DFT results

* intermediate in the aqueous cleavage of the Si-O bond of Si-OH at a corner of the cage Si4O6, whose other corners bear H (a cluster model of SiO2) by F⁻, 3 further explicit waters, etchant at 1 mol/L, associative path; at this point: adduct: ωB97M-V/SMD//B3LYP-D4 Si-O WBO (bond to leaving group) 0.72, IAO partial charge of the central Si 1.90 e, IAO partial charge of the leaving oxygen atom -0.86 e, new-bond Si–F Wiberg index 0.51
* second intermediate in the cleavage of the Si–O bond of the SiO2 cluster model Si(OSiH3)F2-OSiH3 by HF2⁻ in aqueous solution, 4 further explicit waters, etchant at 1 mol/L, associative path; at this point: adduct: ωB97M-V/SMD//B3LYP-D4 Si-O WBO (bond to leaving group) 0.48, IAO partial charge of the central Si 1.94 e, IAO partial charge of the leaving oxygen atom -0.97 e
* first intermediate in the aqueous cleavage of the Si-O bond of Si(OH)3-OHf(OH)3 (a cluster model of a silicate of Hf) by F⁻, 3 further explicit waters, etchant at 1 mol/L, associative path; at this point: adduct: ωB97M-V/SMD//B3LYP-D4 Si-O WBO (bond to leaving group) 0.74, IAO partial charge of the central Si 1.88 e, IAO partial charge of the leaving oxygen atom -0.98 e, new-bond Si–F Wiberg index 0.42
* first intermediate in the aqueous cleavage of the Si-O bond of Si(CF3)(OH)2-OSiH3 (a cluster model of a low-k film or a silane's monolayer) by HF2⁻, 3 further explicit waters, etchant at 1 mol/L, associative path; at this point: adduct: ωB97M-V/SMD//B3LYP-D4 Si-O WBO (bond to leaving group) 0.67, IAO partial charge of the central Si 1.77 e, IAO partial charge of the leaving oxygen atom -1.02 e, new-bond Si–F Wiberg index 0.46